Simulation summary

* Cl on Se's site beside a vacancy of Se across the layer in free-standing monolayer 2H-WSe2: r²SCAN+rVV10 q at EF = E_VBM + Eg/2 0.00 e
* gaseous MgF2, name: magnesium difluoride: ωB97X-D3(BJ) Mg(center)–F(ligand) distance 1.752 Å, θ(F–Mg–F) 180 deg
* magnesium monoxide (MgO), gallium interstitial, most stable configuration on the diffusion path: r²SCAN (remark: a rival form or path lies close; not checked against measurements) charge-state +3 relaxation volume, Fermi level pinned to the valence band edge 30.5 Å³, relaxation volume ΔV_rel of the +3 charge state, Fermi energy at the conduction band edge 59.9 Å³
* MnP-type nickel monosilicide (#62), germanium-for-silicon substitution: r²SCAN (remark: not checked against measurements) V_rel 2.8 Å³, rate of change of formation energy with (001) in-plane biaxial tensile strain -34 meV/%, formation energy change per unit tensile strain under [100] uniaxial stress -12 meV/%
* gas-phase dissociative ionization e⁻ + Si(NH2)(NMe2) → Si(NH2) + NMe2⁺ + 2 e⁻: B2GP-PLYP-D3(BJ)//ωB97X-D3(BJ) (remark: not checked against measurements; a ground state's spin is unsure; the ion is taken intact, though it has a lower isomer) thermodynamic threshold (T = 0 K) 12.55 eV
* additional cobalt atom in the amorphous SiO2 matrix, q = +1, mean over supercells: r²SCAN (remark: a learned potential made the glass) Bader charge on the cobalt (Co) atom before migration 0.82 e, net spin moment at the initial site of the migration path 2 μ_B, closest-atom distance from Co at the starting site for migration 2.08 Å, elastic strain energy of the glass network at the start of migration 0.55 eV
* solid Cu(C9H15N2)2 (C9H15N2 has SMILES CCN=C(C)C=C1CCC[N-]1), molecular solid, space group: C2/c, formula units per primitive cell: 2: rev-vdW-DF2 (remark: this method missed its lab check on differences between like compounds; melting and decomposition are ignored; this method overstates metal-organics' vapor pressures, on average over tenfold; this functional's sublimation energies depend on the pseudopotentials) decimal logarithm of the saturated vapour pressure in Pa at 25 °C -5.4, decimal logarithm of the saturated vapour pressure in Pa at 125 °C 0.6, decimal logarithm of the saturated vapour pressure in Pa at 175 °C 2.6, decimal logarithm of the saturated vapour pressure in Pa at 225 °C 4.1, solid–vapour equilibrium temperature at 1 Torr 436 K
* Si(100)-(2×1), with one Cl on each dimer atom, reaction HfCl4 → HfCl4 (which only trades Cl with the surface, and is left with no bond to it), 1.18 nm² cell: rev-vdW-DF2//r²SCAN+rVV10 (remark: not checked against measurements; a product has no bond to the surface, and might desorb) reaction energy from the separated reactants to the adsorbed products -0.28 eV
* the reaction MoCp2* → Mo(Cp)* + (Cp)* on Mo(110): r²SCAN+rVV10//rev-vdW-DF2 (remark: this method puts whole depositions too far uphill) energy change of the surface reaction, each species adsorbed on its own -0.09 eV
* AlH2(N(CH3)3) adsorbed at the Al/Rh-terminated (110) face of RhAl: rev-vdW-DF2 (remark: this method missed its lab check) ΔE_form (ref. Al(s), CH4(g), NH3(g), H2(g)) -0.10 eV
* tetragonal Hf0.5Zr0.5O2 in P42/nmc with non-compensating O vacancies at 3.12% of the O sites, 0% biaxial strain relative to the polar phase's (001) plane, lowest-energy orientation for this phase, one Hf16Zr16O62 SQS cell: r²SCAN+rVV10 density 8.240 g/cm^3, effective polar-mode frequency 168 cm^-1
* gaseous ZnMe(CH2SiMe3), name: methyl(trimethylsilylmethyl)zinc: B2GP-PLYP-D3(BJ)//ωB97X-D3(BJ) vertical ionisation energy (VIE) 8.88 eV
* α-quartz silicon(IV) oxide, hydrogen interstitial adjacent to a fluorine interstitial, charge +1, spin 1/2, about C1 symmetry, nucleus: Si with 4 O at 1.60 to 1.63 Å, 3.06 Å from the atom with the most spin: HSE (remark: HSE06, which gave the structure, may spread the hole too far) Voronoi atomic spin population ρ -0.001 electrons
* the reaction Ru(C2H5)Cp(CO)2* → Ru(cyclo[CCHCHCHCH])(C2H5)(CO)2* + H* on Ru(0001): harmonic transition-state theory on r²SCAN+rVV10//rev-vdW-DF2 (remark: the same calculation in rev-vdW-DF2 missed its lab check on barriers) log10 k_fwd (s⁻¹) at 200 °C 13.0, log10 k_fwd (s⁻¹) at 300 °C 13.0, log10 k_fwd (s⁻¹) at 400 °C 13.0, log10 of the reaction probability per gas-surface collision at 300 °C 0.0
* Cl_O defect in a-Ga-Zn-O (Ga/Zn = 1/2), O site originally coordinated by Ga (1.85 Å) and three Zn (1.97, 2.02 and 2.12 Å): HISS (remark: a learned potential made the glass; not checked against measurements; one site in one model) ΔE_rxn of O vacancy filling (½Cl2 reference, charge 0 → +1, EF = EC, negative when favored) -1.57 eV, ΔE_rxn of O vacancy filling (½Cl2 reference, charge +2 → +1, EF = EC, negative when favored) -3.00 eV
* pristine RuAl(110), surface Ru atom (bonded to 6 Al and 4 Ru, and to N of the adsorbate; 0.1 Å above the adsorbate-free surface's top heavy atom) beside intact adsorbed aniline, adsorption density 1.00 nm⁻²: PBEsol ΔSCF on r²SCAN+rVV10 geometries (remark: its lab check passed, but had no case like this) Ru 3d5/2 BE shift from the substrate signal 0.13 eV
* Li on Ta's site in amorphous Ru50Ta50, mean over sites: PBEsol on r²SCAN geometries (remark: not checked against measurements; a learned potential made the glass; only 2 sites gave a value) substitution energy with bulk Li and bulk Ta as reference states 1.16 eV
* amorphous-phase InGaZnO4, O atom (of a hydroxyl; neighbours Zn at 1.94 Å (which has 4 O), Ga at 1.94 Å (5 O); H at 0.994 Å; 0.99 Å from the defect) at interstitial H (charge -1; as a hydroxyl; nearest metals Zn at 2.4 Å, Ga at 2.5 Å, Ga at 2.7 Å, Zn at 2.9 Å and Zn at 2.9 Å): r²SCAN (remark: not checked against measurements; a learned potential made the glass; it may ionize in a larger cell; metals trap two of the electrons, and in HSE06 such forms are almost never as stable as charge +1; without the cell's charged background, about 0.2 eV higher per unit of positive charge; with the core hole its sign may differ) initial-state O 1s binding energy relative to the average for oxygen in the defect-free film 0.31 eV, initial-state ΔBE(O 1s) vs. the same atom without the defect 0.09 eV
* amorphous indium gallium zinc oxide with an atomic ratio of In:Ga:Zn = 5:1:6, O atom (bonded to 3 In and 1 Zn; 3.83 Å from the defect) at an O vacancy (charge 0; the missing O was bonded to 4 In; nearest metals In at 1.5 Å, In at 2.1 Å, In at 2.2 Å, In at 2.6 Å and Zn at 3.7 Å): r²SCAN (remark: such values missed their lab check; a learned potential made the glass) ¹⁷O QCC (C_Q) -0.86 MHz, EFG asymmetry parameter η 0.33
* hydrogen-passivated Si0.5Ge0.5(100)-(2×1) surface with a single H on every dimer atom, (dimethylamino)trimethylsilane adsorbed, in-plane cell area 1.22 nm²: rev-vdW-DF2//r²SCAN+rVV10 (remark: not checked against measurements; one random arrangement of the alloy) molecular adsorption energy, E(surface + molecule) − E(surface) − E(molecule) -0.46 eV
* F adatom on a bare NiAl(110) slab, 1.08/nm² coverage: rev-vdW-DF2 (remark: the same calculation in r2SCAN+rVV10 missed its lab check) adsorption energy E_ads (negative = exothermic) -4.88 eV, E(adsorbate/surface) − E(surface) − ½E(F2) -3.70 eV
* gaseous BH3(py), name: trihydrido(pyridine)boron: ωB97M-V without VV10//ωB97X-D3(BJ) (remark: not checked against measurements) isotropic static electronic polarizability 12.5 Å³
* GeSi3 (P-4m2), Li on Si's site, an ordered alloy, on the 2g site with 2 Si + 2 Ge neighbours at a mean 2.38 Å: DD-RSH-CAM nearest-neighbor Li-Si distance (charge state 0) 2.35 Å, Li off-site displacement, q = 0 0.47 Å, nearest-neighbor Li-Si distance (charge state -1) 2.33 Å, Li off-site displacement, q = -1 0.31 Å, nearest-neighbor Li-Si distance (charge state -2) 2.35 Å, Li off-site displacement, q = -2 0.07 Å
* c-HfO2 (111) slab in vacuum (Fm-3m, 5 cation layers), in-plane lattice relaxed, with areas as cut, bare, held to its symmetry: r²SCAN+rVV10 (remark: not checked against measurements; keeps its phase only while its symmetry is held; the k-mesh can miss a band edge) ionisation energy I (mean of top and bottom faces) 7.47 eV, EA (average of both surfaces) 2.90 eV, calculated band gap Eg (counting any surface states) 4.57 eV
* an extra Ga atom in amorphous SiOₓ with x = 1.5, charge +1, mean over cells' lowest sites: r²SCAN (remark: the glass is a bond-switching model) total magnetic moment 0 μ_B
* zircon-type hafnium(IV) silicate, hydrogen interstitial adjacent to a phosphorus-for-silicon substitution, charge 0, Cs symmetry, local vibrational mode: the 3rd highest of 6, a bend or wag of H across its bond to P: RPBE at r²SCAN's lattice (remark: may lie within the host's longitudinal optical band) mode frequency (harmonic) 1083 cm^-1
* gaseous BMe2(OtBu), name: (tert-butoxy)dimethylborane: binary-encounter-Bethe (BEB) theory on Hartree-Fock orbitals with an ωB97M-V threshold (remark: not checked against measurements) maximum total EI cross section 19.2 Å², electron energy at the ionization cross section maximum 78 eV
* P at the Σ9 (221)[1-10] symmetric tilt grain boundary in fcc Ir, at interstitial sites, 2.25 atoms nm⁻² of solute: PBEsol + SOC + Landauer transport (remark: the same calculation in r2SCAN missed its lab check on pure metals' clean boundaries; may not be converged) additional specific resistance due to the solute 0.042 fΩ m², RA product 0.713 fΩ m², 1 − T̄ (T̄ = mean electron transmission probability) 57.2 %, Landauer conductance per unit cross-sectional area 0.8020 ×10¹⁵ S/m²
* the gas-phase dissociative ionization e⁻ + Ru(allyl)Br(CO)3 → Ru(allyl)(CO)3⁺ + Br + 2 e⁻: ωB97M-V//ωB97X-D3(BJ) (remark: not checked against measurements) thermodynamic threshold (T = 0 K) 9.60 eV
* aqueous-phase reaction of HO2⁻ with the silicon cluster model Si(SiH3)(OH)2-SiH3 that breaks the Si–Si bond but not the O–O bond, 3 extra explicit H2O, [etchant] = 1 M, associative pathway: r²SCAN-D4/SMD//B3LYP-D4 (remark: this method missed its lab check) relative Gibbs energy of the pre-reactive complex (25 °C, separated reactants as zero) -22.0 kJ mol⁻¹, G(TS1) − G(separated reactants) for Si–O formation at 25 °C 11.1 kJ mol⁻¹, ΔG of the adduct intermediate with respect to the separate reactants at 25 °C -12.9 kJ mol⁻¹, Gibbs free energy of TS2 (Si–Si cleavage and H transfer) relative to the separated reactants at 25 °C 15.5 kJ mol⁻¹, relative free energy of the product complex (PC) at 25 °C, with the sum of the isolated reactants set to zero -108.2 kJ mol⁻¹
* gaseous SiH2(iPr), name: dihydrido(isopropyl)silicon: ωB97M-V//ωB97X-D3(BJ) E(cation//cation) − E(cation//neutral) -1.07 eV, anion relaxation energy (E_relaxed − E_neutral geometry) -0.50 eV
* gas-phase silylation reaction NiCl2 + Si2H6 → Ni(SiH3)Cl + SiH3Cl: transition-state theory with Eckart tunneling on ωB97M-V//ωB97X-D3(BJ) (ωB97X-V for some structures) (remark: not checked against measurements) log10 of the ratio of reaction rate to collision rate at 100 °C in the high-pressure limit -11.2, log10 of the ratio of reaction rate to collision rate at 200 °C in the high-pressure limit -9.7, log10 of the ratio of reaction rate to collision rate at 300 °C in the high-pressure limit -8.7, log10 of the ratio of reaction rate to collision rate at 400 °C in the high-pressure limit -8.0